First-principles data

## B2 ZnAu (space group Pm-3m), on the lattice of TiAu
GGA-PBEsol results
DOS near E_F (about ±0.2 eV): 0.247 states/eV per atom
⟨v_F⟩: 15.13 10⁵ m/s

## Cu2ZnTiS4 (space group I-42m)
vdW-DF-cx results
m_e*: 1.12 m0